a free-standing (101) film of 8 cation layers cut from non-polar orthorhombic (Pbcn) Hf0.5Zr0.5O2, indexed on a 4.9 × 5.7 × 5.2 Å cell, Hf and Zr in alternate planes, with 2 H2O taken up on each face per 41 Å² cell
functional: r²SCAN on r²SCAN+rVV10 geometries
remark: not checked against measurements
parent bulk phase energy with the monoclinic (P21/c) bulk set to zero: 107.4 meV per cation

a free-standing (111) film of 5 cation layers cut from rhombohedral (R3) HfO2, indexed on a 5.1 × 5.1 × 5.1 Å cell, with 2 × (O replaced by 2 F) on each face per 44 Å² cell, faces named by its polarization as cut
functional: r²SCAN+rVV10
remark: not checked against measurements
parent bulk phase energy with the monoclinic (P21/c) bulk set to zero: 189.1 meV per cation